We ran Stillinger-Weber (force field) on Zn₃Se₂Te in P3m1, trigonal and found that its elastic constant C44 is 25.52 GPa, its Poisson's ratio (Hill average) is 0.316, its longitudinal speed of sound in a polycrystal is 4.729 km/s, its transverse speed of sound in a polycrystal is 2.451 km/s and its elastic Debye temperature is 280.3 K.

We ran MACE-MPA-0 (machine-learned potential) on Ni₂Ag₃ in R3̄m, rhombohedral and found that its elastic constant C44 is 33.13 GPa, its Poisson's ratio (Hill average) is 0.337, its longitudinal speed of sound in a polycrystal is 4.133 km/s, its transverse speed of sound in a polycrystal is 2.048 km/s and its elastic Debye temperature is 275.9 K.

When Ba₂AuAs in R3m, rhombohedral is calculated with MACE-MPA-0 (machine-learned potential), the elastic constant C44 is 8.39 GPa, the Poisson's ratio (Hill average) is 0.315, the longitudinal speed of sound in a polycrystal is 2.484 km/s, the transverse speed of sound in a polycrystal is 1.291 km/s and the elastic Debye temperature is 127.0 K.

We ran SevenNet-l3i5 (machine-learned potential) on Mg₆InSn in P4/mmm, tetragonal and found that its elastic constant C44 is 6.08 GPa, its Poisson's ratio (Hill average) is 0.410, its longitudinal speed of sound in a polycrystal is 3.864 km/s, its transverse speed of sound in a polycrystal is 1.509 km/s and its elastic Debye temperature is 179.8 K.

We ran MACE-MPA-0 (machine-learned potential) on NaAlTe₂ in R3̄m, rhombohedral and found that its elastic constant C44 is 15.94 GPa, its Poisson's ratio (Hill average) is 0.235, its longitudinal speed of sound in a polycrystal is 3.454 km/s, its transverse speed of sound in a polycrystal is 2.033 km/s and its elastic Debye temperature is 223.2 K.

We ran PET-OMAD-S (machine-learned potential) on MgAg2PbS4 in P-42m and found that its elastic constant C44 is 24.11 GPa, its Poisson's ratio (Hill average) is 0.361, its longitudinal speed of sound in a polycrystal is 3.950 km/s, its transverse speed of sound in a polycrystal is 1.840 km/s and its elastic Debye temperature is 213.8 K.

When MoNi₆Zn in P4/mmm, tetragonal is calculated with PBEsol, the elastic constant C44 is 144.6 GPa, the Poisson's ratio (Hill average) is 0.294, the longitudinal speed of sound in a polycrystal is 6.218 km/s, the transverse speed of sound in a polycrystal is 3.357 km/s and the elastic Debye temperature is 499.3 K.

When Zr₂Hf₃Ir in R3̄m, rhombohedral is calculated with MACE-MPA-0 (machine-learned potential), the elastic constant C44 is 52.56 GPa, the Poisson's ratio (Hill average) is 0.305, the longitudinal speed of sound in a polycrystal is 4.124 km/s, the transverse speed of sound in a polycrystal is 2.183 km/s and the elastic Debye temperature is 262.7 K.

When CoAu₃ in P4/mmm, tetragonal is calculated with MACE-MPA-0 (machine-learned potential) (remark: not the ground state), the elastic constant C44 is 43.17 GPa, the Poisson's ratio (Hill average) is 0.397, the longitudinal speed of sound in a polycrystal is 3.371 km/s, the transverse speed of sound in a polycrystal is 1.392 km/s and the elastic Debye temperature is 184.5 K.

When InHBrI in R3m is calculated with LDA, the elastic constant C44 is 3.90 GPa.

We ran PET-OMAD-S (machine-learned potential) on NbRh₂Pd in P4/mmm, tetragonal and found that its elastic constant C44 is 147.3 GPa, its Poisson's ratio (Hill average) is 0.278, its longitudinal speed of sound in a polycrystal is 5.941 km/s, its transverse speed of sound in a polycrystal is 3.293 km/s and its elastic Debye temperature is 448.5 K.

We ran SevenNet-0 (machine-learned potential) on CsInTe in P3m1, trigonal and found that its elastic constant C44 is 5.27 GPa, its highest zone-centre vibration of the computed cell is 109.0 cm⁻¹, its Poisson's ratio (Hill average) is 0.307, its longitudinal speed of sound in a polycrystal is 1.775 km/s, its transverse speed of sound in a polycrystal is 0.936 km/s and its elastic Debye temperature is 85.80 K.

We ran SevenNet-l3i5 (machine-learned potential) on ordered In₀.₆Ga₀.₄P₀.₄Sb₀.₆ in R3m, rhombohedral and found that its elastic constant C44 is 16.99 GPa, its Poisson's ratio (Hill average) is 0.296, its Vickers hardness (empirical estimate) is 2.729 GPa, its longitudinal speed of sound in a polycrystal is 3.501 km/s, its transverse speed of sound in a polycrystal is 1.884 km/s and its elastic Debye temperature is 202.2 K.

When Mg2LaHgP3 in P63/mmc is calculated with BEEF-vdW, the elastic constant C44 is 17.57 GPa, the Poisson's ratio (Hill average) is 0.300, the longitudinal speed of sound in a polycrystal is 4.521 km/s, the transverse speed of sound in a polycrystal is 2.417 km/s and the elastic Debye temperature is 276.6 K.

When NbCu₂Ag in P4/mmm, tetragonal is calculated with PET-OMAD-S (machine-learned potential), the elastic constant C44 is 81.77 GPa, the Poisson's ratio (Hill average) is 0.357, the longitudinal speed of sound in a polycrystal is 4.566 km/s, the transverse speed of sound in a polycrystal is 2.154 km/s and the elastic Debye temperature is 297.4 K.

When LaYGa₂Si₂ in P3̄m1, trigonal is calculated with PET-OMat-S (machine-learned potential), the elastic constant C44 is 63.49 GPa, the Poisson's ratio (Hill average) is 0.213, the longitudinal speed of sound in a polycrystal is 4.957 km/s, the transverse speed of sound in a polycrystal is 2.993 km/s and the elastic Debye temperature is 355.0 K.

We ran MACE-MPA-0 (machine-learned potential) on Hf₃MoRu₂ in P4/mmm, tetragonal and found that its elastic constant C44 is 63.48 GPa, its Poisson's ratio (Hill average) is 0.313, its longitudinal speed of sound in a polycrystal is 4.749 km/s, its transverse speed of sound in a polycrystal is 2.478 km/s and its elastic Debye temperature is 317.5 K.

When MgHg₅Se₄Te₂ in P31m, trigonal is calculated with PBEsol, the elastic constant C44 is 11.31 GPa, the highest zone-centre vibration of the computed cell is 250.0 cm⁻¹, the Poisson's ratio (Hill average) is 0.370, the longitudinal speed of sound in a polycrystal is 2.949 km/s, the transverse speed of sound in a polycrystal is 1.339 km/s and the elastic Debye temperature is 144.2 K.

We ran SevenNet-l3i5 (machine-learned potential) on AgAuCu₂Sn₈ in I4/mmm, tetragonal and found that its elastic constant C44 is 1.32 GPa and its Poisson's ratio (Hill average) is 0.457.

We ran HSE06 on NbVRe₂ in Fm3̄m, cubic and found that its elastic constant C44 is 129.5 GPa, its Poisson's ratio (Hill average) is 0.279, its longitudinal speed of sound in a polycrystal is 5.925 km/s, its transverse speed of sound in a polycrystal is 3.280 km/s and its elastic Debye temperature is 442.4 K.

When Ca2MgNAs in P4/mmm is calculated with optPBE-vdW, the elastic constant C44 is 60.69 GPa, the Poisson's ratio (Hill average) is 0.176, the longitudinal speed of sound in a polycrystal is 6.614 km/s, the transverse speed of sound in a polycrystal is 4.149 km/s and the elastic Debye temperature is 504.9 K.

We ran GAM on In3Al2P2Sb3 in R3m and found that its elastic constant C44 is 24.65 GPa, its Poisson's ratio (Hill average) is 0.243, its Vickers hardness (empirical estimate) is 4.113 GPa, its longitudinal speed of sound in a polycrystal is 4.217 km/s, its transverse speed of sound in a polycrystal is 2.457 km/s and its elastic Debye temperature is 260.1 K.

When BaInPdCd in R3m, rhombohedral is calculated with MACE-MPA-0 (machine-learned potential), the elastic constant C44 is 15.49 GPa, the Poisson's ratio (Hill average) is 0.289, the longitudinal speed of sound in a polycrystal is 2.868 km/s, the transverse speed of sound in a polycrystal is 1.562 km/s and the elastic Debye temperature is 167.7 K.

When Zn₄Ag₃ in I4/mmm, tetragonal is calculated with PET-OMat-S (machine-learned potential), the elastic constant C44 is 39.95 GPa, the Poisson's ratio (Hill average) is 0.374, the longitudinal speed of sound in a polycrystal is 3.589 km/s, the transverse speed of sound in a polycrystal is 1.608 km/s and the elastic Debye temperature is 213.9 K.